Relaxed structures from a DFT study of the etch step (*Ge)2(*GeH)GeCl + HCl(g) → (*Ge)2GeCl2 + *GeH2 (HCl breaking the Ge-Ge dimer bond) on Ge(100)-(2×1), with one H on each dimer atom

They can include metastable forms, forms that only their symmetry keeps from distorting, and reference structures, such as a clean host or a free molecule. Many lattices were held, and may come from another functional. Learned potentials proposed many of the starting structures, and made any amorphous part.

A slab (2 Cl, 56 Ge and 24 H atoms), relaxed in r2SCAN+rVV10 with the first 32 atoms held:
82
Lattice="11.3135 0 0 0 11.3135 0 0 0 27.5" pbc="T T F"
H 3.677 0.849 6.007
H 9.331 0.846 6
H 4.808 1.98 6.007
H 10.467 1.982 6
H 0.846 3.674 6
H 6.505 3.677 6.007
H 1.982 4.811 6
H 7.637 4.808 6.007
H 3.674 6.503 6
H 9.334 6.505 6.007
H 4.811 7.639 6
H 10.465 7.637 6.007
H 0.849 9.334 6.007
H 6.503 9.331 6
H 1.98 10.465 6.007
H 7.639 10.467 6
Ge 2.828 0 6.937
Ge 8.485 0 6.937
Ge 0 2.828 6.937
Ge 5.657 2.828 6.937
Ge 2.828 5.657 6.937
Ge 8.485 5.657 6.937
Ge 0 8.485 6.937
Ge 5.657 8.485 6.937
Ge 1.414 1.414 8.352
Ge 7.071 1.414 8.352
Ge 4.243 4.243 8.352
Ge 9.899 4.243 8.352
Ge 1.414 7.071 8.352
Ge 7.071 7.071 8.352
Ge 4.243 9.899 8.352
Ge 9.899 9.899 8.352
Ge 11.29 0.022 9.763
Ge 2.81 2.849 9.767
Ge 8.507 2.804 9.766
Ge 0.023 5.635 9.761
Ge 5.634 5.677 9.762
Ge 2.847 8.464 9.765
Ge 8.463 8.508 9.763
Ge 5.679 11.295 9.762
Ge 4.245 1.414 11.102
Ge 7.068 4.24 11.095
Ge 9.904 7.074 11.09
Ge 1.412 9.901 11.095
Ge 9.899 1.413 11.269
Ge 1.412 4.241 11.263
Ge 4.242 7.066 11.261
Ge 7.073 9.905 11.261
Ge 2.824 -0.001 12.462
Ge 5.664 2.825 12.478
Ge 8.492 5.652 12.45
Ge 0.001 8.484 12.464
Ge 0.004 2.824 12.732
Ge 2.82 5.659 12.728
Ge 5.648 8.495 12.713
Ge 8.486 11.312 12.737
Ge 1.497 1.328 14.031
Ge 4.287 4.14 14.031
Ge 9.823 4.327 14.02
Ge 7.169 7.019 13.992
Ge 1.331 7.154 14.031
Ge 9.984 9.814 14.028
Ge 4.158 9.98 14.018
Ge 6.989 1.486 14.05
Ge 6.207 5.121 15.201
Ge 5.124 0.509 15.305
Ge 3.355 2.275 15.319
Ge 7.984 3.344 15.301
Ge 10.782 6.185 15.294
Ge 9.018 7.954 15.295
Ge 2.306 9.01 15.294
Ge 0.533 10.777 15.295
H 5.498 0.077 16.736
H 11.155 5.798 16.743
H 8.611 8.334 16.735
H 2.695 8.628 16.739
H 0.151 11.159 16.743
H 2.954 2.673 16.753
H 8.361 3.03 16.754
Cl 5.66 5.825 17.242
H 5.689 3.848 18.183
Cl 5.755 2.592 18.513

A slab (2 Cl, 56 Ge and 24 H atoms), relaxed in r2SCAN+rVV10 with the first 32 atoms held:
82
Lattice="11.3135 0 0 0 11.3135 0 0 0 27.5" pbc="T T F"
H 3.677 0.849 6.007
H 9.331 0.846 6
H 4.808 1.98 6.007
H 10.467 1.982 6
H 0.846 3.674 6
H 6.505 3.677 6.007
H 1.982 4.811 6
H 7.637 4.808 6.007
H 3.674 6.503 6
H 9.334 6.505 6.007
H 4.811 7.639 6
H 10.465 7.637 6.007
H 0.849 9.334 6.007
H 6.503 9.331 6
H 1.98 10.465 6.007
H 7.639 10.467 6
Ge 2.828 0 6.937
Ge 8.485 0 6.937
Ge 0 2.828 6.937
Ge 5.657 2.828 6.937
Ge 2.828 5.657 6.937
Ge 8.485 5.657 6.937
Ge 0 8.485 6.937
Ge 5.657 8.485 6.937
Ge 1.414 1.414 8.352
Ge 7.071 1.414 8.352
Ge 4.243 4.243 8.352
Ge 9.899 4.243 8.352
Ge 1.414 7.071 8.352
Ge 7.071 7.071 8.352
Ge 4.243 9.899 8.352
Ge 9.899 9.899 8.352
Ge 11.293 0.021 9.756
Ge 8.507 2.807 9.766
Ge 2.825 2.852 9.758
Ge 0.012 5.645 9.765
Ge 5.63 5.683 9.77
Ge 2.85 8.463 9.771
Ge 8.463 8.487 9.756
Ge 5.668 11.303 9.762
Ge 4.256 1.438 11.122
Ge 7.068 4.245 11.101
Ge 9.875 7.056 11.124
Ge 1.41 9.901 11.094
Ge 1.45 4.272 11.227
Ge 7.044 9.865 11.219
Ge 9.904 1.411 11.253
Ge 4.242 7.07 11.284
Ge 2.831 0.006 12.456
Ge 5.691 2.847 12.515
Ge 8.459 5.625 12.518
Ge 11.31 8.477 12.458
Ge 0.06 2.851 12.649
Ge 8.468 11.246 12.642
Ge 5.634 8.503 12.748
Ge 2.821 5.675 12.762
Ge 1.497 1.367 13.98
Ge 7.009 1.373 13.962
Ge 9.926 4.307 13.973
Ge 9.952 9.816 13.979
Ge 4.295 4.142 14.073
Ge 7.172 7.043 14.066
Ge 1.324 7.193 14.059
Ge 4.115 9.988 14.054
Ge 8.303 2.997 15.19
H 7.196 4.072 15.223
Ge 0.435 10.882 15.221
Ge 5.136 0.511 15.299
Ge 3.351 2.266 15.32
Ge 10.795 6.179 15.305
Ge 9.048 7.97 15.319
Ge 2.179 9.132 15.303
Ge 5.7 5.635 15.466
Cl 4.209 7.055 16.243
H 8.644 2.647 16.64
H 5.544 0.135 16.74
H 11.165 5.773 16.748
H 0.029 11.284 16.657
H 2.948 2.64 16.763
H 8.665 8.373 16.759
H 2.416 8.904 16.808
Cl 6.379 5.032 17.468

A slab (2 Cl, 56 Ge and 24 H atoms), relaxed in r2SCAN+rVV10 with the first 32 atoms held:
82
Lattice="11.3135 0 0 0 11.3135 0 0 0 27.5" pbc="T T F"
H 3.677 0.849 6.007
H 9.331 0.846 6
H 4.808 1.98 6.007
H 10.467 1.982 6
H 0.846 3.674 6
H 6.505 3.677 6.007
H 1.982 4.811 6
H 7.637 4.808 6.007
H 3.674 6.503 6
H 9.334 6.505 6.007
H 4.811 7.639 6
H 10.465 7.637 6.007
H 0.849 9.334 6.007
H 6.503 9.331 6
H 1.98 10.465 6.007
H 7.639 10.467 6
Ge 2.828 0 6.937
Ge 8.485 0 6.937
Ge 0 2.828 6.937
Ge 5.657 2.828 6.937
Ge 2.828 5.657 6.937
Ge 8.485 5.657 6.937
Ge 0 8.485 6.937
Ge 5.657 8.485 6.937
Ge 1.414 1.414 8.352
Ge 7.071 1.414 8.352
Ge 4.243 4.243 8.352
Ge 9.899 4.243 8.352
Ge 1.414 7.071 8.352
Ge 7.071 7.071 8.352
Ge 4.243 9.899 8.352
Ge 9.899 9.899 8.352
Ge 11.289 0.025 9.763
Ge 8.508 2.807 9.765
Ge 2.803 2.853 9.763
Ge 0.019 5.635 9.761
Ge 5.636 5.681 9.763
Ge 2.849 8.466 9.764
Ge 8.463 8.505 9.765
Ge 5.679 11.291 9.759
Ge 4.241 1.412 11.086
Ge 7.074 4.247 11.095
Ge 9.899 7.068 11.099
Ge 1.412 9.903 11.093
Ge 9.899 1.415 11.268
Ge 1.407 4.243 11.262
Ge 4.246 7.074 11.262
Ge 7.072 9.902 11.261
Ge 2.829 0.001 12.46
Ge 5.662 2.822 12.45
Ge 8.489 5.65 12.477
Ge 0.001 8.486 12.459
Ge 11.312 2.829 12.736
Ge 2.818 5.666 12.713
Ge 5.655 8.495 12.727
Ge 8.487 11.31 12.73
Ge 1.496 1.331 14.022
Ge 6.987 1.491 14.019
Ge 4.293 4.145 13.992
Ge 9.826 4.325 14.049
Ge 7.174 7.027 14.028
Ge 1.332 7.155 14.018
Ge 9.983 9.816 14.024
Ge 4.159 9.984 14.025
Ge 6.193 5.107 15.197
Ge 5.127 0.532 15.29
Ge 3.356 2.295 15.291
Ge 7.969 3.332 15.3
Ge 10.804 6.189 15.306
Ge 9.038 7.96 15.315
Ge 2.3 9.012 15.287
Ge 0.533 10.782 15.287
H 5.512 0.156 16.738
H 2.978 2.698 16.733
H 11.236 5.813 16.736
H 8.638 8.363 16.749
H 2.683 8.628 16.734
H 0.149 11.165 16.734
H 8.281 2.97 16.759
Cl 5.507 5.65 17.244
H 7.498 5.648 18.197
Cl 8.745 5.598 18.559

A slab (2 Cl, 56 Ge and 24 H atoms), relaxed in r2SCAN+rVV10 with the first 32 atoms held:
82
Lattice="11.3135 0 0 0 11.3135 0 0 0 27.5" pbc="T T F"
H 3.677 0.849 6.007
H 9.331 0.846 6
H 4.808 1.98 6.007
H 10.467 1.982 6
H 0.846 3.674 6
H 6.505 3.677 6.007
H 1.982 4.811 6
H 7.637 4.808 6.007
H 3.674 6.503 6
H 9.334 6.505 6.007
H 4.811 7.639 6
H 10.465 7.637 6.007
H 0.849 9.334 6.007
H 6.503 9.331 6
H 1.98 10.465 6.007
H 7.639 10.467 6
Ge 2.828 0 6.937
Ge 8.485 0 6.937
Ge 0 2.828 6.937
Ge 5.657 2.828 6.937
Ge 2.828 5.657 6.937
Ge 8.485 5.657 6.937
Ge 0 8.485 6.937
Ge 5.657 8.485 6.937
Ge 1.414 1.414 8.352
Ge 7.071 1.414 8.352
Ge 4.243 4.243 8.352
Ge 9.899 4.243 8.352
Ge 1.414 7.071 8.352
Ge 7.071 7.071 8.352
Ge 4.243 9.899 8.352
Ge 9.899 9.899 8.352
Ge 11.291 0.024 9.763
Ge 8.509 2.807 9.764
Ge 2.803 2.853 9.764
Ge 0.019 5.635 9.761
Ge 5.635 5.681 9.762
Ge 2.85 8.465 9.764
Ge 8.462 8.506 9.764
Ge 5.68 11.29 9.759
Ge 4.241 1.41 11.085
Ge 7.075 4.247 11.092
Ge 9.897 7.069 11.095
Ge 1.412 9.9 11.092
Ge 9.9 1.415 11.266
Ge 1.405 4.243 11.262
Ge 4.247 7.075 11.262
Ge 7.072 9.901 11.261
Ge 5.661 2.822 12.445
Ge 2.829 0.001 12.458
Ge 8.491 5.65 12.472
Ge 11.312 8.486 12.457
Ge 11.311 2.83 12.736
Ge 2.818 5.666 12.714
Ge 5.655 8.495 12.726
Ge 8.486 11.311 12.728
Ge 1.497 1.332 14.021
Ge 6.984 1.491 14.016
Ge 4.29 4.14 13.989
Ge 9.823 4.325 14.046
Ge 7.174 7.026 14.022
Ge 1.332 7.157 14.015
Ge 9.985 9.817 14.021
Ge 4.158 9.983 14.023
Ge 6.188 5.109 15.19
Ge 5.125 0.53 15.288
Ge 3.355 2.294 15.295
Ge 7.965 3.331 15.298
Ge 10.801 6.192 15.301
Ge 9.037 7.963 15.31
Ge 2.3 9.011 15.287
Ge 0.534 10.781 15.282
H 5.512 0.149 16.736
H 2.98 2.701 16.737
H 11.23 5.815 16.732
H 8.639 8.369 16.743
H 2.68 8.628 16.734
H 0.15 11.164 16.73
H 8.284 2.963 16.753
Cl 5.461 5.672 17.22
H 7.421 5.647 18.151
Cl 8.668 5.592 18.514

A slab (2 Cl, 56 Ge and 24 H atoms), relaxed in r2SCAN+rVV10 with the first 32 atoms held:
82
Lattice="11.3135 0 0 0 11.3135 0 0 0 27.5" pbc="T T F"
H 3.677 0.848 6.007
H 9.331 0.846 6
H 4.808 1.98 6.007
H 10.467 1.982 6
H 0.846 3.674 6
H 6.505 3.677 6.007
H 1.982 4.811 6
H 7.637 4.808 6.007
H 3.674 6.503 6
H 9.334 6.505 6.007
H 4.811 7.639 6
H 10.465 7.637 6.007
H 0.848 9.334 6.007
H 6.503 9.331 6
H 1.98 10.465 6.007
H 7.639 10.467 6
Ge 2.828 0 6.937
Ge 8.485 0 6.937
Ge 0 2.828 6.937
Ge 5.657 2.828 6.937
Ge 2.828 5.657 6.937
Ge 8.485 5.657 6.937
Ge 0 8.485 6.937
Ge 5.657 8.485 6.937
Ge 1.414 1.414 8.352
Ge 7.071 1.414 8.352
Ge 4.243 4.243 8.352
Ge 9.899 4.243 8.352
Ge 1.414 7.071 8.352
Ge 7.071 7.071 8.352
Ge 4.243 9.899 8.352
Ge 9.899 9.899 8.352
Ge 11.289 0.025 9.767
Ge 2.835 2.843 9.766
Ge 8.515 2.799 9.768
Ge 0.007 5.642 9.757
Ge 5.631 5.683 9.768
Ge 2.848 8.466 9.766
Ge 8.47 8.478 9.767
Ge 5.671 11.308 9.756
Ge 4.279 1.435 11.142
Ge 7.072 4.243 11.092
Ge 9.879 7.033 11.142
Ge 1.412 9.901 11.098
Ge 1.425 4.254 11.207
Ge 7.058 9.888 11.205
Ge 9.9 1.412 11.279
Ge 4.238 7.076 11.271
Ge 2.835 0.006 12.464
Ge 5.716 2.863 12.537
Ge 8.452 5.597 12.539
Ge 11.307 8.478 12.464
Ge 0.037 2.875 12.679
Ge 2.781 5.672 12.705
Ge 5.641 8.533 12.704
Ge 8.438 11.273 12.678
Ge 1.489 1.359 13.988
Ge 4.231 4.146 14.003
Ge 7.167 7.083 14.002
Ge 1.32 7.17 14.048
Ge 9.954 9.821 13.988
Ge 4.143 9.993 14.048
Ge 7.019 1.442 14.056
Ge 9.869 4.291 14.06
H 9.93 1.379 15.129
Ge 0.486 10.827 15.23
Ge 5.125 0.53 15.319
Ge 3.338 2.282 15.312
Ge 8.845 2.465 15.308
Ge 5.668 5.645 15.284
Ge 10.782 6.187 15.32
Ge 9.031 7.974 15.312
Ge 2.239 9.075 15.291
Cl 4.401 6.907 16.534
H 2.948 2.694 16.748
H 8.617 8.366 16.747
H 0.105 11.206 16.68
H 5.49 0.152 16.772
H 8.684 2.622 16.816
Cl 6.757 4.563 16.834
H 11.16 5.822 16.773
H 2.5 8.814 16.786
